Within hybrid DFT (HSE06), Ba2PbF6 (#71) (+1.6% biaxial strain in the (010) plane) is found to have a maximum distance from Pb to its first-shell neighbors of 2.638 angstrom and an ε_⊥ (normal to the (010) plane) of -1.395 %.
Within r2SCAN+rVV10, PbO (Pnma) (-1% biaxial strain in the (100) plane) (remark: doubtful) is found to have a maximum distance from Pb to its first-shell neighbors of 2.368 angstrom.
AgPb2Br5 (#15) (at 2 GPa) was studied in DFT (r2SCAN), where its maximum distance from Pb to its first-shell neighbors equals 3.401 angstrom and its volume strain ε_V equals -5.497 %.
PbCO2Cl (C2/m) (-2% biaxial strain in the (010) plane) was studied in DFT (r2SCAN), where its maximum distance from Pb to its first-shell neighbors equals 2.694 angstrom and its ε_⊥ (normal to the (010) plane) equals 1.379 %.